Calculated properties

Within rev-vdW-DF2, the reaction Ta((CH3)3CN)(CH3NCH2)(N(CH3)2)2* → Ta((CH3)3CN)(N(CH3)2)2* + CH3NCH2* on N-terminated ε-TaN(10-11) (remark: this method puts whole depositions too far uphill) is found to have a ΔEr (each adsorbed species calculated separately) of -2.18 eV. nitrogen substituting for oxygen in amorphous indium gallium zinc oxide (In:Ga:Zn = 1:1:2) was studied in DFT (r2SCAN) (remark: a learned potential made the glass; not checked against measurements, and a related check on crystals missed; a single hole may be bound too weakly), where its standard deviation over sites of the effective correlation energy U equals 0.39 eV. Within PBEsol on r2SCAN geometries, an extra Co atom in hydrogenated amorphous silicon nitride (SiN:H) with 20% H (charge 0, mean over cells) (remark: not checked against measurements; the glass is a bond-switching model; an electronic state is unsure) is found to have an effective migration barrier over 10 Å, measured from the lowest site of 2.27 eV. Within optB88-vdW//r2SCAN+rVV10, pentakis(dimethylamido)tantalum adsorbed on a full inhibitor layer of aniline (bound by aniline → C6H6N* + ½ H2; 2.0 per nm²), less one molecule per cell, on clean (110) surface of tungsten (1.48 nm² cell) (remark: not checked against measurements) is found to have a molecular adsorption energy, E(surface + molecule) − E(surface) − E(molecule) of -1.32 eV.